vapor-phase conversion of Ti(CH3)Cl3 and SiH3 into Ti(CH3)Cl2 and SiH3Cl by an abstraction mechanism by ωB97X-D3(BJ) => partial atomic charge (Hirshfeld) on Ti in product 1 0.52 e, newly formed Si–Cl bond distance in product 2 2.05 Å, Si–Cl Mayer bond order in the second product (new bond) 1.13, Hirshfeld atomic charge of Si in the second reaction product 0.34 e
a-In-Ga-O (cation ratio In:Ga = 1:1), Ga atom (bonded to 4 O; 3.55 Å from the defect) at an O vacancy (charge 0; the missing O was bonded to 1 In and 2 Ga; nearest metals In at 1.5 Å, Ga at 1.8 Å, Ga at 2.5 Å, Ga at 3.0 Å and Ga at 3.6 Å) by LAK on r²SCAN geometries (remark: such values missed their lab check; a learned potential made the glass) => ⁷¹Ga quadrupole coupling C_Q (eQV_zz/h) 14.7 MHz